When a Hf₂CN₄(112̄0) slab [P3̄m1] (3.5 Å thin film) is calculated with DFT-HSE06, the theoretical lowest direct band-gap energy E_dir is 2.678 eV.
When a HfTi₄C₂N₃(001) slab [C2/m] (19.3 Å thin film) is calculated with TM, the work function is 3.75 eV.
When Au₅Ag₆Cu [Immm] is calculated with optPBE-vdW, the near-Fermi-level density of states (DOS, window half-width ≈ 0.4 eV) is 0.271 states/eV per atom.
When a neutral Nb self-interstitial in Nb₆Mn₃O₁₁ [P3̄m1] (supercell of 40 atoms) is calculated with DFT-r2SCAN (remark: not the ground state), the max. displacement of host atoms is 0.293 Å.
We ran MVS on an isolated sheet of PtInF₆ [C2/m] (1-layer) (remark: doubtful: the average over energy may be far from the value at the Fermi level itself, and can even change the other way) and found that its near-Fermi-level density of states (DOS, window half-width ≈ 0.2 eV) is 0.651 states/eV per atom.
We ran DFT-r2SCAN on As substituting for P in chalcopyrite CdSnP2 [I-42d] (1 in 16) and found that its theoretical maximum gap around the Fermi energy is 0.725 eV and its theoretical energy gap between occupied and unoccupied states is 0.725 eV. Experimentally, undoped CdSnP2 (chalcopyrite, I-42d) has a band gap of 1.17 eV (direct, lowest interband transition A).
When a Sc₄Rh₂CuZn(101̄0) slab [R3̄m] (6.6 Å thin film) is calculated with WC, the theoretical bandgap energy is 0.00 eV.
We ran DFT-HSE06 on La₆InSn₂ [P6̄2m] and found that its theoretical bandgap energy is 0.00 eV.
When Mg₂FeGa₃ [P6₃/mmc] is calculated with PBEsol+SOC, the near-Fermi-level density of states (DOS, window half-width ≈ 0.4 eV) is 0.573 states/eV per atom, the largest local magnetic moment (spin contribution) is 0.999 Bohr magnetons and the max. abs. orbital moment on a single atom is 0.019 Bohr magnetons.
We ran DFT-PBEsol on a neutral Sb-on-Rh antisite defect (5-fold site) in Ba₂Rh₃PdSb₄ [P4̄m2] (supercell of 30 atoms) and found that its near-Fermi-level density of states (DOS, window half-width ≈ 0.4 eV) is 0.573 states/eV per atom.
We ran DFT-PBEsol on a substitutional Sb impurity at the Si site in tetragonal silicon disulfide (1 out of 8) (remark: doubtful) and found that its net μ_spin per cell is 0.105 Bohr magnetons and its largest local magnetic moment (spin contribution) is 0.013 Bohr magnetons.
When Mg₂CdTe₃ [Cc] is calculated with DFT-HSE06, the theoretical maximum gap around the Fermi energy is 2.647 eV and the theoretical energy gap between occupied and unoccupied states is 2.647 eV.
We ran DFT-HSE06 on a neutral Tl self-interstitial in Rb₂KTlI₄ [P2/m] (supercell of 32 atoms) and found that its theoretical maximum gap around the Fermi energy is 2.018 eV, its theoretical energy gap between occupied and unoccupied states is 0.911 eV, its net μ_spin per cell is 1 Bohr magnetons and its largest local magnetic moment (spin contribution) is 0.201 Bohr magnetons.
When a neutral Sr vacancy defect in Sr₃SbBr₃ [Pm3̄m] (28 atoms per supercell, pure elements as reference) is calculated with DFT-HSE06 (remark: doubtful: it includes the strain energy of another functional's geometry), the formation energy is 5.07 eV.
When a (001)-cut slab of MgZrN₂ (~11 Å slab cut parallel to {11-20} of the hexagonal parent structure, with Cd occupying the outermost Mg sites) is calculated with DFT-HSE06, the E_vac − E_CBM is 2.08 eV.
When a neutral S vacancy defect (site 6 of 6) in Cd₇ZnS₆Se₂ [P3m1] (supercell of 48 atoms) is calculated with DFT-HSE06, the theoretical maximum gap around the Fermi energy is 1.808 eV and the theoretical energy gap between occupied and unoccupied states is 1.808 eV.
When the (101) surface of NaTlO2 [I41/amd] (4.3 Å film) is calculated with DFT-r2SCAN, the E_vac − E_CBM is 3.14 eV.
We ran r2SCAN+SOC on a neutral Ti-on-Ta antisite defect in TiTa₂NbC₄ [P4/mmm] (supercell of 32 atoms) and found that its near-Fermi-level density of states (DOS, window half-width ≈ 0.4 eV) is 0.304 states/eV per atom.
When the (10-10) surface of Cd5ZnSe6 [P31m] (12.8 Å film) is calculated with DFT-HSE06, the theoretical lowest direct band-gap energy E_dir is 2.240 eV.
When a substitutional C impurity at the N site (site 4 of 4) in In₅GaN₆ [R3] (1 out of 12) is calculated with MACE-MPA-0+D3(BJ) (machine-learned potential), the substitution energy is 2.12 eV.
We ran DFT-r2SCAN on Cs₂RbMg₁₂As₉ [Cmmm] and found that its ΔHf is -0.83 eV per atom.
When MgScGa [F4̄3m] is calculated with DFT-HSE06 (remark: doubtful: it includes the strain energy of another functional's geometry), the ΔHf is -0.34 eV per atom.
We ran DFT-PBEsol on Nb8MnReMo2 [C2/m] and found that its cell volume per atom is 16.2 Å³ per atom.
When a Hf₂RuRh(110) slab [Fm3̄m] (4.6 Å thin film) is calculated with DFT-r2SCAN, the work function is 4.06 eV.
We ran mTASK on a neutral Co-on-Sb antisite defect in CoSb₂O₆ (cobalt antimonate) [P3̄1m] (supercell of 27 atoms) (remark: not the ground state) and found that its net μ_spin per cell is 15 Bohr magnetons and its largest local magnetic moment (spin contribution) is 3.319 Bohr magnetons.
When a neutral interstitial O atom in Ca₂Ir₂GaSi [P4mm] (24 atoms per supercell, pure elements as reference) is calculated with DFT-PBEsol, the formation energy is -4.60 eV.
We ran MS-PBEl on a substitutional Au impurity at the Cu site in TiCuAl [I4mm] (1 out of 9) (remark: doubtful: it includes the strain energy of another functional's geometry) and found that its substitution energy is -0.64 eV.
When a neutral Rb vacancy in Rb2PdCl3I [Amm2] (28-atom cell) is calculated with DFT-r2SCAN, the mean radial displacement of the defect's first coordination shell (positive outward) is 0.101 Å and the max. displacement of host atoms is 0.458 Å.
We ran DFT-HSE06 on a TaNbInC(112̄0) slab [P6̄m2] (7.9 Å thin film) and found that its theoretical bandgap energy is 0.00 eV.
When a substitutional S impurity at the P site (site 1 of 4) in Al₅P₄Sb [R3m] (1 out of 12) is calculated with DFT-PBEsol, the near-Fermi-level density of states (DOS, window half-width ≈ 0.4 eV) is 0.145 states/eV per atom.
When a V₄Cr(101̄1) slab [R3̄m] (6.9 Å thin film) is calculated with DFT-r2SCAN, the mean distance to the closest neighbouring atom is 2.382 Å, the separation of the film's two opposite outermost atomic planes is 5.763 Å and the minimum nearest-neighbour distance is 2.278 Å.
We ran SevenNet-l3i5 (machine-learned potential) on a substitutional Se impurity at the O site (next to 1 Mg and 3 Ti) in karrooite (magnesium dititanate) [Cmcm] (1 out of 30) and found that its substitution energy is 5.65 eV.